In17As35Se48 glass (at.%) was studied in r2SCAN+rVV10 (remark: a learned potential made the glass), where its density equals 5.002 g/cc, its modulus of elasticity equals 25.415 GPa, its average coordination number Z equals 3.073, its avg. bond length equals 2.579 angstrom and its energy of formation equals -0.224 eV/atom.

Sb42Te23Se35 glass (at.%) was studied in r2SCAN+rVV10 (remark: a learned potential made the glass), where its density equals 5.523 g/cc, its modulus of elasticity equals 20.832 GPa, its average coordination number Z equals 2.593, its avg. bond length equals 2.756 angstrom and its energy of formation equals -0.110 eV/atom.

(La2O3)0.53(Al2O3)0.34(Ta2O5)0.13 glass was studied in r2SCAN+rVV10 (remark: a learned potential made the glass), where its density equals 5.721 g/cc, its modulus of elasticity equals 85.820 GPa, its mean number of nearest neighbours around a cation equals 5.895, its avg. bond length equals 2.261 angstrom and its energy of formation equals -3.491 eV/atom.

Within r2SCAN+rVV10, glassy Si39.6Zr2.5O5.2N52.7 (remark: a learned potential made the glass) is found to have a density of 3.265 g/cc, a modulus of elasticity of 242.807 GPa, a mean number of nearest neighbours around a cation of 4.129, an avg. bond length of 1.777 angstrom and an energy of formation of -1.263 eV/atom.

Within r2SCAN+rVV10, (ZrO2)0.444(La2O3)0.16(SiO2)0.321(Al2O3)0.074 glass (remark: a learned potential made the glass) is found to have a density of 4.76 g/cc.

(SiO2)0.758(La2O3)0.242 glass was studied in r2SCAN+rVV10 (remark: a learned potential made the glass), where its density equals 4.18 g/cc.

Within r2SCAN+rVV10, amorphous Ge38Sb26Se36 (remark: a learned potential made the glass) is found to have a density of 5.184 g/cc, a modulus of elasticity of 32.748 GPa, an average coordination number Z of 3.090, an avg. bond length of 2.581 angstrom and an energy of formation of -0.035 eV/atom.

(SiO2)0.78(Y2O3)0.22 glass was studied in a learned potential, where its density equals 3.290 g/cc, its atomic number density ρ0 equals 70.625 atoms/nm³ and its mean cation co-ordination number equals 4.884.

Within r2SCAN+rVV10, Hf0.85Zr0.09Sc0.06O0.788N0.788 glass (remark: a learned potential made the glass) is found to have a density of 9.42 g/cc.

Within r2SCAN, amorphous Co80B13Hf7 (remark: a learned potential made the glass) is found to have a density of 9.37 g/cc.

(TiO2)0.37(ZrO2)0.37(HfO2)0.26 glass was studied in r2SCAN+rVV10 (remark: a learned potential made the glass), where its density equals 6.041 g/cc, its modulus of elasticity equals 140.117 GPa, its mean number of nearest neighbours around a cation equals 6.187, its avg. bond length equals 2.060 angstrom and its energy of formation equals -3.553 eV/atom.

Fe65B35 glass (at.%) was studied in r2SCAN (remark: a learned potential made the glass), where its density equals 7.03 g/cc.

In10Se19S71 glass (at.%) was studied in r2SCAN+rVV10 (remark: a learned potential made the glass), where its density equals 2.94 g/cc.

amorphous Ge41As28Te31 was studied in r2SCAN+rVV10 (remark: a learned potential made the glass), where its density equals 5.36 g/cc.

amorphous Zr29Y27Cu22Ti22 was studied in r2SCAN (remark: a learned potential made the glass), where its density equals 5.715 g/cc, its average coordination number Z equals 12.05, its avg. bond length equals 3.126 angstrom and its energy of formation equals 0.065 eV/atom.

Ge49Sb12Se39 glass (at.%) was studied in r2SCAN+rVV10 (remark: a learned potential made the glass), where its density equals 5.053 g/cc, its modulus of elasticity equals 36.426 GPa, its average coordination number Z equals 3.130, its avg. bond length equals 2.524 angstrom and its energy of formation equals -0.048 eV/atom.

Within r2SCAN+rVV10, (Ga2O3)0.802(SnO2)0.198 glass (remark: a learned potential made the glass) is found to have a density of 5.476 g/cc, a modulus of elasticity of 119.509 GPa, a mean number of nearest neighbours around a cation of 4.788, an avg. bond length of 1.916 angstrom and an energy of formation of -1.975 eV/atom.

Within r2SCAN+rVV10, amorphous Al59La41 oxide (remark: a learned potential made the glass) is found to have a density of 4.68 g/cc.

Within r2SCAN+rVV10, (SiO2)0.84(BaO)0.16 glass (remark: a learned potential made the glass) is found to have a density of 2.90 g/cc.

ZrO2–HfO2 glass (91 mol% ZrO2, 9 mol% HfO2) was studied in r2SCAN+rVV10 (remark: a learned potential made the glass), where its density equals 5.95 g/cc.

amorphous Ge47Sb15Se38 was studied in r2SCAN+rVV10 (remark: a learned potential made the glass), where its density equals 5.062 g/cc, its modulus of elasticity equals 36.007 GPa, its average coordination number Z equals 3.137, its avg. bond length equals 2.537 angstrom and its energy of formation equals -0.044 eV/atom.

(TiO2)0.857(Ta2O5)0.143 glass was studied in r2SCAN+rVV10 (remark: a learned potential made the glass), where its density equals 5.08 g/cc.

Ge36Te35Se29 glass (at.%) was studied in r2SCAN+rVV10 (remark: a learned potential made the glass), where its density equals 4.92 g/cc.

Within r2SCAN, Fe78Co12Zr10 glass (at.%) (remark: a learned potential made the glass; some cells are partly ordered) is found to have a density of 7.66 g/cc.

amorphous Si48Ba29Nb23 oxide was studied in r2SCAN+rVV10 (remark: a learned potential made the glass), where its density equals 3.92 g/cc.

amorphous Al85La15 oxide was studied in r2SCAN+rVV10 (remark: a learned potential made the glass), where its density equals 3.78 g/cc.

Ge41Te59 glass (at.%) was studied in r2SCAN+rVV10 (remark: a learned potential made the glass), where its density equals 5.516 g/cc, its modulus of elasticity equals 26.979 GPa, its average coordination number Z equals 2.840, its avg. bond length equals 2.704 angstrom and its energy of formation equals 0.055 eV/atom.

Within r2SCAN+rVV10, (HfO2)0.94(SiO2)0.06 glass (remark: a learned potential made the glass) is found to have a density of 8.939 g/cc, a modulus of elasticity of 131.929 GPa, a mean number of nearest neighbours around a cation of 6.172, an avg. bond length of 2.082 angstrom and an energy of formation of -3.665 eV/atom.

Fe67Mo10Al8B15 glass (at.%) was studied in r2SCAN (remark: a learned potential made the glass), where its density equals 7.31 g/cc.

amorphous Zr57Ti31Nb12 oxide was studied in r2SCAN+rVV10 (remark: a learned potential made the glass), where its density equals 4.929 g/cc, its modulus of elasticity equals 124.586 GPa, its mean number of nearest neighbours around a cation equals 6.149, its avg. bond length equals 2.065 angstrom and its energy of formation equals -3.441 eV/atom.

Within r2SCAN, Zr59Ni41 glass (at.%) (remark: a learned potential made the glass) is found to have a density of 7.289 g/cc, an average coordination number Z of 12.213, an avg. bond length of 2.937 angstrom and an energy of formation of -0.248 eV/atom.

(SnO2)0.693(Ga2O3)0.163(In2O3)0.144 glass was studied in r2SCAN+rVV10 (remark: a learned potential made the glass), where its density equals 6.36 g/cc.